Computed values

Within DFT-r2SCAN, triclinic Ba2Ru7O18 [P-1] is found to have an elastic shear modulus of 71 GPa and a Young modulus of 180 GPa.
Within r2SCAN+rVV10, CsSc2AsSe2 [P63/mmc] is found to have an elastic shear modulus of 35 GPa and a Young modulus of 88 GPa.
Within DFT-r2SCAN, Ac2MgO4 [I4/mmm] is found to have an elastic shear modulus of 81 GPa and a Young modulus of 204 GPa.
Within r2SCAN+rVV10, cubic Mg4TeSe3 [P-43m] is found to have an elastic shear modulus of 16 GPa and a Young modulus of 43 GPa.
Within DFT-r2SCAN, full-Heusler Fe2TiSi is found to have an elastic shear modulus of 171 GPa and a Young modulus of 419 GPa.
Within DFT-r2SCAN, TiIrGe [Pnma] is found to have an elastic shear modulus of 82 GPa and a Young modulus of 216 GPa.
WPt2 [Immm] was studied in DFT-PBEsol, where its elastic shear modulus equals 158 GPa and its Young modulus equals 407 GPa.
Within DFT-r2SCAN, tetragonal Au3InSb2 [I4/mmm] is found to have an elastic shear modulus of 16 GPa and a Young modulus of 45 GPa.